DFT results

## Sc3IrO (Cmcm)
r²SCAN results
shear modulus: 55 GPa
Young's modulus: 146 GPa

## LaIn3 (Pm-3m), elements: metals
r²SCAN results
energy of the cheapest swap of two unlike atoms: 2.69 eV

## zincblende beryllium monosulfide
r²SCAN results
shear modulus: 70 GPa
Young's modulus: 169 GPa

## trigonal Li3Hf9N11 (No. 164)
r²SCAN results
volume: 11 Å³/atom